First-principles data

InGaZnO4 (amorphous, surface OH: 6.9 nm⁻²), band of the O-H stretch of weakly hydrogen-bonded OH bonded to two Zn (one mode per cell) at the reacting site before the step O-SiH3* + H2O → O-SiH2(OH)* + H2 (earlier: SiH3(NiPr2) binds at O-H and loses NiPr2 as HNiPr2), 1.2 nm² cell
functional: rev-vdW-DF2
remark: one small patch, and a learned potential made the glass
average length of the stretching bonds: 0.983 angstrom